Simulation summary

## gas-phase dissociation AlMeBr → AlBr + CH3
r2SCAN-D4//ωB97X-D3(BJ) results
remark: not checked against measurements
bond dissociation energy at 0 K: 1.61 eV

## amorphous InGaZnO4 of low density (5.24 g/cm³), Zn atom (bonded to 5 O; 3.61 Å from the defect) at interstitial H (charge -1; as H on metal; nearest metals In at 1.8 Å, In at 2.9 Å, Zn at 3.3 Å, In at 3.4 Å and Zn at 3.5 Å)
r²SCAN results
remark: not checked against measurements; a learned potential made the glass; usually not the lowest form at this charge; without the cell's charged background, about 0.2 eV higher per unit of positive charge; with the core hole its sign may differ
initial-state Zn 1s binding-energy shift (relative to its element's mean in the defect-free film): -0.21 eV
initial-state Zn 1s binding-energy shift (relative to the same atom without the defect): -0.25 eV

## bare Ru(0001), band of the antisymmetric N-H stretch of NH2 bonded to two Ru (one mode per cell) at the reacting site after the step NH3 → NH2* + H* (NH3 dissociates at a bond to H), 1.0 nm² cell
r2SCAN+rVV10 results
remark: not checked against measurements; the product may have lower forms
infrared intensity (per cell, field normal to the surface): 0.2 km/mol

## gaseous BMe2(SiCl3), name: dimethyl(trichlorosilyl)borane
ωB97X-D3(BJ) results
Hirshfeld charge on the B atom: 0.11 e
Hirshfeld charge on each methyl ligand: -0.02 e
Hirshfeld charge on the trichlorosilyl ligand: -0.06 e

## the aqueous cleavage of the Si-O bond of Si(OSiH3)F2-OSiH3 (a cluster model of SiO2) by water (helped by acetic acid), 3 further explicit waters, etchant at 1 mol/L, associative path
r2SCAN-D4/SMD//B3LYP-D4 results
remark: this method missed its lab check
Gibbs energy of the reactant complex relative to the separated reactants (25 °C): 27.1 kJ/mol
Gibbs energy of the first transition state relative to the separated reactants (Si-O forms, 25 °C): 43.2 kJ/mol
Gibbs energy of the first intermediate relative to the separated reactants (adduct, 25 °C): 20.9 kJ/mol
Gibbs energy of the second transition state relative to the separated reactants (2 H transfers, 25 °C): 32.3 kJ/mol
Gibbs energy of the second intermediate relative to the separated reactants (adduct, 25 °C): 21.7 kJ/mol
Gibbs energy of the third transition state relative to the separated reactants (H transfer, 25 °C): 32.1 kJ/mol

## transition state of the gas-phase silylation IrCp(CO)2 + SiH4 → Ir(SiH3)(CO)2 + CpH, singlet path, step 2 of 2
ωB97X-D3(BJ) results
H-C distance (bond that the reaction forms): 1.51 Å
H-C Mayer bond order (bond that the reaction forms): 0.43

## amorphous GaZnO_x (Ga/Zn = 1/5), Zn atom (bonded to 5 O; 3.87 Å from the defect) at interstitial H (charge -1; as a hydroxyl; nearest metals Zn at 2.4 Å, Zn at 2.4 Å, Zn at 2.6 Å, Zn at 2.6 Å and Zn at 3.3 Å)
LAK on r2SCAN geometries results
remark: such values missed their lab check; a learned potential made the glass; it may ionize in a larger cell; metals trap two of the electrons, and in HSE06 such forms are almost never as stable as charge +1; includes a lasting rearrangement of the glass
quadrupole coupling C_Q of ⁶⁷Zn: 28.9 MHz

## amorphous indium gallium zinc oxide with an atomic ratio of In:Ga:Zn = 4:1:1, O atom (of a hydroxyl; neighbours Ga at 1.99 Å (which has 5 O), In at 2.23 Å (6 O); H at 0.992 Å; 0.99 Å from the defect) at interstitial H (charge -1; as a hydroxyl; nearest metals Ga at 2.5 Å, In at 2.6 Å, In at 2.7 Å, Ga at 2.8 Å and In at 3.1 Å)
HSE06 on r2SCAN geometries results
remark: such values missed their lab check; a learned potential made the glass; metals trap two of the electrons, and in HSE06 such forms are almost never as stable as charge +1; includes a lasting rearrangement of the glass
quadrupole coupling C_Q of ¹⁷O: -5.04 MHz
field-gradient asymmetry η: 0.55

## gas-phase reaction ZnMe(SiMe3) → ZnMe + SiMe3
a collision-limit estimate on r2SCAN-D4//PBE0-D3(BJ) results
remark: not checked against measurements
log10 of an upper bound on the high-pressure rate constant in s⁻¹ (200 °C): -10.9
log10 of an upper bound on the high-pressure rate constant in s⁻¹ (300 °C): -5.8
log10 of an upper bound on the high-pressure rate constant in s⁻¹ (400 °C): -2.2

## amorphous In-Ga-Zn oxide (In:Ga:Zn = 3:2:1), In atom (neighbours O at 2.11, 2.12, 2.17, 2.17 and 2.21 Å; nearest metal Ga at 3.06 Å; 2.15 Å from the defect) at an O vacancy (charge +1; the missing O was bonded to 1 In and 2 Ga; nearest metals In at 2.1 Å, Ga at 2.2 Å, Ga at 2.4 Å, Ga at 3.2 Å and In at 3.8 Å)
LAK on r2SCAN geometries results
remark: a learned potential made the glass; this form is never the stable one in HSE06
net s spin on the atom (in its PAW sphere): 0.002 electrons
net p spin on the atom (in its PAW sphere): 0.002 electrons
net d spin on the atom (in its PAW sphere): 0.003 electrons

## CoF2 on the (0001) surface of cobalt
r2SCAN+rVV10//rev-vdW-DF2 results
remark: the same calculation in rev-vdW-DF2 missed its lab check
adsorption energy (negative if bound): -2.68 eV
formation energy (against Co(s), HF(g) and H2(g)): -0.75 eV

## the reaction MoO(NH3)* → Mo(NH2)(OH)* on Mo/N-terminated β-Mo2N(001)
harmonic transition-state theory on rev-vdW-DF2 results
remark: this method missed its lab check on barriers
log10 of the forward rate constant in s⁻¹ (200 °C): 1.1
log10 of the forward rate constant in s⁻¹ (300 °C): 3.1
log10 of the forward rate constant in s⁻¹ (400 °C): 4.5

## a-Al2O3 with a surface OH coverage of 7.2 per nm², reaction [C2H3O2]* + MoF6 → F* + [C2H3O2]MoF5* at a full inhibitor layer of acetic acid (bound by AcOH + OH* → C2H3O2* + H2O; 5.4 per nm²), less one molecule per cell,, 1.11 nm² cell
rev-vdW-DF2//r2SCAN+rVV10 results
remark: not checked against measurements; from a constrained structure, not a true saddle; one patch of a glass that a learned potential made; the reference layer relaxed to a lower form; the slab has a lower form
transition-state energy (relative to the separated reactants): 0.45 eV
activation barrier (from the adsorbed state): 0.82 eV

## one extra H2O molecule (intact or dissociated into two OH groups) in amorphous In-Ga-Zn-O (In:Ga:Zn = 1:2:1), mean over sites beside voids
HSE results
remark: a learned potential made the glass; not checked against measurements, and a related check on crystals missed
energy as two hydroxyls less that as the whole molecule: -0.53 eV

## a-Al2O3-coated a-InGaZnO4, O atom (bonded to 3 Al at 1.78 to 1.84 Å; 2.4 Å from the defect's centre; 5.3 Å into the amorphous Al2O3 from the interface) at an O vacancy (charge 0; 5.1 Å into the amorphous Al2O3 from the interface) in a stack
PBEsol ΔSCF on HSE06 geometries results
remark: atoms' shifts narrowly missed their lab check; one small model of the interface
core-level O 1s binding-energy shift (relative to the same atom without the defect): 0.01 eV
initial-state part of the O 1s shift (relative to the same atom without the defect): 0.39 eV
final-state (screening) part of the O 1s shift (relative to the same atom without the defect): -0.38 eV

## gaseous SiH3(NC4H8), name: (pyrrolidino)silane
B2GP-PLYP-D3(BJ)//ωB97X-D3(BJ) results
remark: not checked against measurements
vertical ionization energy: 8.40 eV
adiabatic ionization energy: 7.74 eV

## amorphous indium gallium zinc oxide with an atomic ratio of In:Ga:Zn = 5:1:6, Zn atom (neighbours O at 1.93, 1.96, 2.02 and 2.07 Å; nearest metal In at 2.86 Å; 4.72 Å from the defect) at an O vacancy holding one H (charge 0; as H on metal; the missing O was bonded to 2 In and 2 Zn; nearest metals In at 1.8 Å, In at 2.0 Å, In at 2.5 Å, Zn at 2.5 Å and Zn at 2.8 Å)
HSE06 on r2SCAN geometries results
remark: a learned potential made the glass; it may ionize in a larger cell; this form is never the stable one in HSE06
net s spin on the atom (in its PAW sphere): 0.003 electrons
net p spin on the atom (in its PAW sphere): 0.002 electrons
net d spin on the atom (in its PAW sphere): 0.001 electrons

## cubic O3SrTi in Pm-3m, #221, Zn_{Ti} center
HSE results
remark: the host's gap is unsure
transition level above valence band (+1/-2): 0.54 eV
transition level below conduction band (+1/-2): 2.79 eV

## electron-impact ion-pair formation from gas-phase AlCl2(NSi2H6) giving rearranged AlCl(NSi2H6)⁺ and Cl⁻
B2GP-PLYP-D3(BJ)//ωB97X-D3(BJ) results
remark: not checked against measurements
thermochemical threshold energy at 0 K: 8.30 eV

## SiMe2(NMe2)2 adsorbed on hydroxylated wurtzite ZnO(10-10), with 3.0 terminal OH, 3.0 bridging OH and 3.0 H2O per nm², coverage 0.75 per nm², intact
ωB97M-V//r2SCAN+rVV10 results
remark: not checked against measurements
adsorption energy (negative if bound): -0.82 eV

## O-site N dopant in amorphous InGaZnO (In/Ga/Zn = 2/3/1), at an O site originally bonded to Ga at 1.88 Å, Ga at 2.02 Å, Zn at 2.12 Å, In at 2.22 Å
DD-PBE0 results
remark: a learned potential made the glass; not checked against measurements, and a related check on crystals missed; a single hole may be bound too weakly; one site in one model
effective correlation energy U: 0.17 eV

## hydrogenated amorphous silicon nitride (SiN:H) with 20% H (modelled as Si44N62H26), reaction Si-N + H2 → Si-H + H-N of one molecule with one Si-N bond, at one 1.75 Å bond picked for a low transition state, with the attacked Si bonded to 4 N, and the leaving N to 3 Si at angles of 116° and 133° to the bond, before the molecule comes
r2SCAN+rVV10 results
remark: the glass is a bond-switching model
Bader charge of the attacked Si: 3.05 e
Bader charge of the leaving N: -2.28 e

## clean Si(111)-2×2 with adatoms, band of the Si-H stretch of SiH bonded to four Si (one mode per cell) at the reacting site after the step BH3(g) → BH2* + H* (at an adatom and the nearest rest atom (bare Si and bare Si)), 1.5 nm² cell
rev-vdW-DF2 results
remark: not checked against measurements; the product may have lower forms
infrared intensity (per cell, field normal to the surface): 58 km/mol

## Al3Sc in Pm-3m, #221, N_{i} center, under 1 bar each of NH3 and H2, if no compound forms
PBEsol on rescaled r2SCAN geometries results
remark: not checked against measurements; beyond the dilute limit, so only a formal value
log10 of the solubility in N atoms per host atom (100 °C): -1.2
log10 of the solubility in N atoms per host atom (400 °C): -0.1
log10 of the solubility in N atoms per host atom (800 °C): 0.6